Simulation summary

the elementary step cyclo[CCHCHCHCH]* + O* -> cyclo[CCCHCHCH]* + OH* on the Ru(10$\bar{1}$1) surface was studied in optB88-vdW//rev-vdW-DF2 (remark: the same calculation in rev-vdW-DF2 missed its lab check), where its activation energy relative to the separately adsorbed reactants equals 1.55 eV. The reaction Si-C + H2 → Si-H + H-C of one molecule with one Si-C bond in OSG network (SiCOH) of composition Si$_{32}$C$_{16}$O$_{48}$H$_{32}$ whose bridging units are 25% CH$_{2}$ (mean over 3 typical bonds) was studied in r2SCAN on r2SCAN+rVV10 geometries (remark: the same calculation in r2SCAN+rVV10 missed its lab check on reaction energies; the glass is a bond-switching model), where its E(product) − E(empty glass) − E(free molecule) equals 0.62 eV. Within r²SCAN, a C–C defect pair (C$_\text{Si}$–C$_\text{N}$) in beta-silicon nitride in P6$_{3}$/m, #176 (charge +2, C1 but nearly Cs symmetry, atom: the defect's C with the longer distance to its nearest N, with 1 N, 1 C and 1 Si as neighbours) is found to have an Einstein frequency along the stiffest axis (all other atoms fixed) of 987 cm⁻¹, a single-atom vibrational frequency along the axis of intermediate stiffness with all other atoms frozen of 808 cm⁻¹ and an Einstein-oscillator wavenumber ν̃_E for one atom vibrating along its axis of smallest force constant in an otherwise rigid lattice of 489 cm⁻¹. An O atom (bonded to 1 Ga and 2 Zn; 3.67 Å from the defect) at interstitial H (charge +1; as a hydroxyl; nearest metals Ga at 2.5 Å, In at 2.7 Å, Ga at 2.8 Å, In at 3.1 Å and Ga at 3.2 Å) in amorphous In-Ga-Zn oxide (In:Ga:Zn = 1:4:1) was studied in HSE06 on r2SCAN geometries (remark: such values missed their lab check; a learned potential made the glass), where its ¹⁷O NMR quadrupolar coupling parameter C_Q equals 5.53 MHz. Within r2SCAN+rVV10, zinc blende Al0.67Sc0.33N with Ga on 33.3% of the cation sites (stress-free, one quasi-random Sc16Al16Ga16N48 cell) is found to have an effective coordination number (ECN) of Ga of 4.0, an average bond length of Ga of 1.963 Å, an effective coordination number (ECN) of Sc of 4.0, an average bond length of Sc of 2.073 Å, an effective coordination number (ECN) of Al of 4.0 and an average bond length of Al of 1.909 Å. Cu on Ge's site in rutile GeO2 in P42/mnm (charge -1, spin 1, about D2h symmetry, nucleus: Ge with 6 O at 1.84 to 1.92 Å, 2.85 Å from the atom with the most spin, mean of 2 alike) was studied in HSE06 (remark: the isotropic part lacks core polarization), where its isotropic hyperfine coupling A$_{iso}$ of the ⁷³Ge nucleus equals 4.83 MHz and its ⁷³Ge axial hyperfine parameter b (defined by A∥ = a + 2b) equals 0.07 MHz. Within RPBE on r2SCAN geometries, an extra Ru atom in amorphous Ta36Si14N50 (relaxed from the largest voids, mean over sites) (remark: the same calculation in r2SCAN missed its lab check; a learned potential made the glass; the glass settled further at some sites; single hops understate the barrier to diffusion) is found to have a migration barrier of the lowest-energy single hop, relative to its starting site of 1.29 eV and an E$_{sol}$ at the saddle point of the easiest hop, referenced to bulk Ru of 1.86 eV. Within PBE0-D3(BJ)//ωB97X-D3(BJ), the gas-phase dissociative ionization e⁻ + GeH(NMe2)2 → GeH(NMe2)⁺ + NMe2 + 2 e⁻ (remark: not checked against measurements) is found to have a reaction threshold energy from thermochemistry at 0 K of 9.50 eV. Within LAK + Landauer transport, the fcc Cu(111) / 1 atomic plane of bcc Mo(110) / fcc Cu(111) junction (listed from the bottom up, matched at 10:8:10 surface cells, strained by up to 1.1%, each crystal's close-packed rows turned from the last one's by 6° then 6°, the two leads aligned) (remark: the same calculation in r2SCAN missed its lab check on sharp joins of pure metals; an idealized interface) is found to have a resistance–area product (RA) of 0.561 fΩ m², an electron reflection coefficient R (mean) of 38.4 % and a conductance per area from the Landauer formula of 0.6843 ×10¹⁵ S/m². the reaction TiCpCl2* → TiCl2* + (Cp)* on Si-terminated C54-TiSi2(111) was studied in rev-vdW-DF2 (remark: this method puts whole depositions too far uphill; the surface itself rearranges), where its reaction energy for separately adsorbed reactants and products equals 0.46 eV. Within rev-vdW-DF2, the surface step CH$_{2}$C(O)CHC(CH$_{2}$)O* + O* → CH$_{2}$C(O)CHC(CH)O* + OH* on the (0001) face of cobalt is found to have a breaking C-H bond distance at the TS of 1.48 Å, a d(H–O) at the transition state for the incipient bond of 1.21 Å, a magnitude of the TS imaginary frequency with the slab atoms held fixed of 1480 cm⁻¹, a total net Bader charge of the adsorbed species in the TS geometry of -2.23 e and a ZPVE correction to the forward barrier height of -0.15 eV. Cu(111) with Au on 1/4 of the lattice sites of the first layer was studied in RPBE (remark: the added element's arrangement is assumed), where its WF equals 4.75 eV. Within HSE06 on HSE06+D3(BJ) geometries, an Al atom (bonded to 6 O at 1.83 to 1.97 Å; 5.9 Å into the amorphous Al2O3 from the interface) in a stack of monolayer MoS$_{2}$ capped with amorphous Al$_{2}$O$_{3}$ (remark: one small model of the interface) is found to have a ground-state intrinsic atomic orbital (IAO) charge on the aluminum atom of 1.26 e. CoSn-type InNi (r2SCAN structure) was studied in HSE06 + Boltzmann transport with a constant relaxation time (remark: the same calculation in r2SCAN missed its lab check on Hall coefficients for a constant mean free path; so anisotropic that a polycrystal's value can lie far from the mean), where its low-field ordinary Hall constant at 295 K for a field applied along the a direction (positive if hole-like) equals 1.64 ×10⁻¹⁰ m³/C, its ordinary Hall coefficient R$_{0}$ in the low-field limit (T = 295 K, H ∥ c, negative for electrons) equals -4.59 ×10⁻¹⁰ m³/C and its 295 K ordinary Hall coeff. (low field, avg. over directions, − for electrons, + for holes) equals -0.436 ×10⁻¹⁰ m³/C. Within RPBE at r2SCAN's lattice, a vacancy–N defect pair (v$_\text{In}$–N$_\text{O}$) in IGZO in P2/m, #10 (Ga and Zn ordered in rows, charge +2, C1 symmetry, local vibrational mode: the 2nd highest of 3, an asymmetric O-N-O stretch) (remark: its lab check passed, but had no case like this) is found to have a ν$_{harm}$ of 1134 cm⁻¹. Within r2SCAN-D4//ωB97X-D3(BJ), the gas-phase ion-pair formation e⁻ + SnMe2(OH)2 → SnMe2(OH)⁺ + OH⁻ + e⁻ (remark: not checked against measurements) is found to have a reaction threshold energy from thermochemistry at 0 K of 8.97 eV. The etch step (*O)SiF3 + NH3(g) → *OH + SiF3(NH2)(g) (NH3 breaking the last Si-O back bond; once the site has reacted with 1 HF) on (0001)-oriented α-quartz (SiO$_{2}$) with 9.7 × 10¹⁴ geminal surface hydroxyls per cm² (1.44 nm² cell) was studied in HSE06-D3(BJ)//r2SCAN+rVV10 with a ωB97M-V cluster correction (remark: not checked against measurements; a better way to the gas may need less), where its energy required to desorb the volatile reaction product equals 0.81 eV. Within RPBE + harmonic transition-state theory on rescaled rev-vdW-DF2 geometries and vibrations, inward migration of H at the Si-terminated t-MoSi$_{2}$(112) surface (the most weakly bound atom of an adsorbed layer of 9.7 H atoms/nm² (8 per cell), with the others left on the surface, from its most stable site up to 2.15 Å deep to that 2.15 to 4.3 Å deep, no tunneling) (remark: not checked against measurements) is found to have a decadic logarithm of the 200 °C rate coefficient in s⁻¹ of 10.0, a decadic logarithm of the 300 °C rate coefficient in s⁻¹ of 10.6 and a decadic logarithm of the 400 °C rate coefficient in s⁻¹ of 11.0. Within PBEsol, K on Al's site in alpha-Al2O3 in R-3c (charge -2, K relaxed off the site) is found to have a K–O distance for the 3 nearest O atoms among the neighbors of K and of its initial site of 2.14 Å, a spring constant for stretching between potassium and each of the 3 closest oxygen atoms adjacent to it or to its initial position of 11.8 eV/Å², a potassium–oxygen separation for the 4th to 6th nearest O atoms in the combined coordination environment of K and its original site of 2.47 Å and a K–O bond-stretching force constant (4th to 6th closest O atoms among the neighbours of K and of its original site) of 2.5 eV/Å². Zr–N bond cleavage in ZrF$_{3}$-NHZr(OH)$_{3}$ (a cluster model of an oxidized zirconium nitride surface) by HF in aqueous solution (3 further explicit waters, etchant at 1 mol/L, a path on which the metal first binds the new group) was studied in r2SCAN-D4/SMD//B3LYP-D4 (remark: this method missed its lab check; the metal has fewer neighbors than in many solids, so may react far more easily than its film; the metal may hold too few waters; ωB97M-V's barriers on metals are below measured ones; forms with a further bridge, which can be much lower, were left out), where its free energy of activation ΔG$_{act}$ (25 °C, max. rise from reactants or any prior minimum) equals 56.7 kJ mol⁻¹ and its log₁₀(k$_{TST}$/s⁻¹) per bond (25 °C, [etchant] = 1 M) equals 2.9. An ordered monolayer of the phosphonic acid C4H11O3P (R-PO(OH)2 → RPO3H* + ½ H2, R = butyl) on bare W(110) (4.04 molecules per nm², 2 per cell) was studied in rev-vdW-DF2 (remark: this kind of calculation missed its lab check; such changes were mostly too negative), where its work function change upon coating equals -2.96 eV. Ta-doped Janus 2H-WSSe monolayer, Ta on the W sublattice, free-standing was studied in HSE06 (remark: such values missed their lab check), where its (0/-) defect level above the top of the valence band equals 0.61 eV, its (0/-) defect level below the bottom of the conduction band equals 1.63 eV and its (0/-1) charge transition level relative to the vacuum level equals -5.21 eV. Within r2SCAN-D4//PBE0-D3(BJ), the gas-phase reaction TeH(iPr) → Te + C3H8 (remark: not checked against measurements; spin-orbit coupling is treated only roughly) is found to have a reaction enthalpy change, ΔH$_{rxn}$ (298 K) of 73.5 kJ mol⁻¹. Within scalar-relativistic PBE0, an isolated pair of neutral Pd and Hf atoms (lowest electronic state found, classical scattering by the repulsive part of the potential, by centre-of-mass energy) (remark: not checked against measurements) is found to have an elastic momentum-transfer cross section Q$_{m}$ at 100 eV of 4.82 Å², an elastic momentum-transfer cross section Q$_{m}$ at 300 eV of 3.23 Å², an elastic momentum-transfer cross section Q$_{m}$ at 1000 eV of 1.93 Å² and an elastic momentum-transfer cross section Q$_{m}$ at 3000 eV of 1.09 Å². Zr on In's site in zinc-blende InP in F-43m (charge +1, no free-carrier scattering, 1e20 defects/cm³) was studied in PBEsol (partly with r2SCAN force constants) + T-matrix and Boltzmann transport (remark: the same calculation in r2SCAN missed its lab check on dopants that give free carriers; the defect's scattering is probably a little low), where its reduction in lattice thermal conductivity at 300 K equals 55 % and its defect contribution to the thermal resistivity at 300 K equals 24 m K/kW. antiparallel bilayer HfS$_{2}$ sliding from AbC AcB to AbC BaC stacking (at -2% biaxial strain, sites lettered from the bottom, anions in capitals) was studied in LDA (remark: not checked against measurements; the LDA lacks long-range dispersion), where its interlayer BE equals 11.28 meV/Å². Within HSE06 on r2SCAN geometries, an In atom (neighbours O at 2.13, 2.16, 2.16, 2.20, 2.24 and 2.25 Å; nearest metal Ga at 2.90 Å; 2.87 Å from the defect) at interstitial H (charge 0; as H on metal; nearest metals Zn at 1.7 Å, In at 2.7 Å, In at 2.9 Å, Zn at 2.9 Å and In at 3.5 Å) in amorphous multicomponent oxide with In, Ga and Zn cations in a mole ratio of 5:1:3 (remark: a learned potential made the glass; the structure isn't a minimum in HSE06; this method's Ga and In couplings were 30 to 70% too small in two measured radicals; the isotropic part lacks core polarization; this form is never the stable one in HSE06) is found to have a ¹¹⁵In isotropic hyperfine coupling constant of -44.0 MHz, a weakest principal hyperfine coupling to the indium-115 nucleus of -42.9 MHz, a second-strongest principal hyperfine coupling to the indium-115 nucleus of -44.0 MHz and a largest-magnitude eigenvalue of the In-115 hyperfine matrix of -45.3 MHz. InNbS$_{2}$ in P$\bar{6}$m2, #187 (r2SCAN structure) was studied in LAK + Boltzmann transport with a constant mean free path (remark: not checked against measurements), where its Δρ$_{⊥}$/ρ$_{0}$ (orbital, averaged over three axes, Bλ = 100 T·nm) equals 1.3 %, its Δρ$_{⊥}$/ρ$_{0}$ (orbital, averaged over three axes, Bλ = 1000 T·nm) equals 39 %, its orbital LMR at B × MFP = 100 T nm (mean of three axes) equals 0.40 % and its orbital LMR at B × MFP = 1000 T nm (mean of three axes) equals 8.0 %. Within r2SCAN ΔSCF on r2SCAN+rVV10 geometries, a C atom (bonded to H, O and C, and to O of the surface) of intact adsorbed MeCHO on hydroxylated monoclinic HfO2(-111), with 2.3 terminal OH and 2.3 bridging OH per nm² (coverage 0.76 per nm²) (remark: its lab check passed, but had no case like this; a bond of the surface opens) is found to have a C 1s core-level binding energy (CLBE, from the surface's pre-adsorption vacuum level, aligned to one measured peak) of 292.42 eV. interstitial C at the Σ5 (210)[001] symmetric tilt grain boundary in fluorite NiSi2 (most stable interstitial site, one solute atom per 1.30 nm²) was studied in r²SCAN (remark: not checked against measurements), where its energy of the segregated solute minus that of the solute at an interstitial site in bulk NiSi$_{2}$ equals -2.89 eV. Within harmonic transition-state theory on r2SCAN+rVV10//rev-vdW-DF2, the reaction CHC(O)O* → CO2* + CH* on Rh(111) (remark: the same calculation in rev-vdW-DF2 missed its lab check on barriers; the slab's lower magnetic state isn't used) is found to have a log10 of the forward rate coefficient in s⁻¹ at 200 °C of 9.7, a log10 of the forward rate coefficient in s⁻¹ at 300 °C of 10.3, a log10 of the forward rate coefficient in s⁻¹ at 400 °C of 10.7 and a 300 °C reverse rate constant per site at unit coverages, log10(k/s⁻¹) of 1.9. Within rev-vdW-DF2, the reaction Mo(HN(CH3)2)(N(CH3)2)(NH)* → Mo(N(CH3)2)(NH)* + HN(CH3)2* on Mo/N-terminated β-Mo2N(001) (remark: this method puts whole depositions too far uphill) is found to have a reaction energy for separately adsorbed reactants and products of -0.28 eV.